Simulation summary

gaseous triaz⁺, singlet, cation of: the neutral radical of the 1,3-diisopropyltriazenido ligand by ωB97X-D3(BJ) -> zero-point energy 5.574 eV
gaseous ZnMe(NSi2H6)⁻, doublet, anion of: (disilylamido)(methyl)zinc by ωB97X-D3(BJ) -> zero-point energy 2.460 eV
gaseous MoCp2Br, name: bromobis(cyclopentadienyl)molybdenum by ωB97X-D3(BJ) -> zero-point energy 4.696 eV
gaseous SnMeEt, name: ethyl(methyl)tin by ωB97X-D3(BJ) -> zero-point energy 2.701 eV
gaseous TiEt⁺, triplet, rearranged, cation of: ethyltitanium by ωB97X-D3(BJ) -> zero-point energy 1.715 eV, lowest harmonic wavenumber 200 cm-1, highest harmonic wavenumber 3188 cm-1
gaseous OSiMe3⁺, singlet, rearranged, cation of: trimethylsiloxyl radical by ωB97X-D3(BJ) -> zero-point energy 3.183 eV
gaseous SiHClBr2, name: dibromochlorosilane by ωB97X-D3(BJ) -> zero-point energy 0.365 eV, lowest harmonic wavenumber 116 cm-1, highest harmonic wavenumber 2331 cm-1
gaseous Si(SiCl3)Cl2, name: dichloro(trichlorosilyl)silicon by ωB97X-D3(BJ) -> zero-point energy 0.282 eV, lowest harmonic wavenumber 25 cm-1, highest harmonic wavenumber 624 cm-1
gaseous ZnMe(hfac)⁻, doublet, anion of: (hexafluoroacetylacetonato)(methyl)zinc by ωB97X-D3(BJ) -> zero-point energy 2.721 eV
gaseous MoCl4(PMe3)2⁻, quartet, anion of: tetrachlorobis(trimethylphosphine)molybdenum by ωB97X-D3(BJ) -> zero-point energy 6.416 eV
gaseous CdCl⁻, singlet, anion of: cadmium monochloride by ωB97X-D3(BJ) -> zero-point energy 0.011 eV, harmonic wavenumber 179 cm-1
gaseous Mg(SH)⁻, singlet, anion of: (sulfanyl)magnesium by ωB97X-D3(BJ) -> zero-point energy 0.211 eV
gaseous c-C4HF7⁻, doublet, much stretched, anion of: heptafluorocyclobutane by ωB97X-D3(BJ) -> zero-point energy 1.392 eV
gaseous AlMe2(OCH2CF3)⁻, doublet, anion of: dimethyl(2,2,2-trifluoroethoxo)aluminium by ωB97X-D3(BJ) -> zero-point energy 3.201 eV
gaseous Sn(SH), name: (sulfanyl)tin by ωB97X-D3(BJ) -> zero-point energy 0.230 eV
gaseous AsF2Br⁻, doublet, anion of: bromodifluoroarsine by ωB97X-D3(BJ) -> zero-point energy 0.109 eV
gaseous Zn(CH2tBu)Cl⁻, doublet, anion of: chloro(neopentyl)zinc by ωB97X-D3(BJ) -> zero-point energy 4.063 eV
gaseous CdCl⁺, singlet, cation of: cadmium monochloride by ωB97X-D3(BJ) -> zero-point energy 0.025 eV, harmonic wavenumber 410 cm-1
gaseous AlMe2(nBu)⁺, doublet, cation of: butyldimethylaluminium by ωB97X-D3(BJ) -> zero-point energy 5.242 eV
gaseous MoMeF⁺, quartet, cation of: fluoro(methyl)molybdenum by ωB97X-D3(BJ) -> zero-point energy 0.986 eV, lowest harmonic wavenumber 151 cm-1, highest harmonic wavenumber 3130 cm-1
gaseous FeH(CO)2⁻, triplet, anion of: dicarbonylhydridoiron by ωB97X-D3(BJ) -> zero-point energy 0.527 eV, lowest harmonic wavenumber 74 cm-1, highest harmonic wavenumber 1984 cm-1
gaseous Ta(NtBu)Cl3⁺, doublet, cation of: (tert-butylimido)trichlorotantalum by ωB97X-D3(BJ) -> zero-point energy 3.534 eV
gaseous Sb(NMe2)2, name: bis(dimethylamido)antimony by ωB97X-D3(BJ) -> zero-point energy 4.461 eV
gaseous CoCl3⁺, quartet, rearranged, cation of: cobalt trichloride by ωB97X-D3(BJ) -> zero-point energy 0.084 eV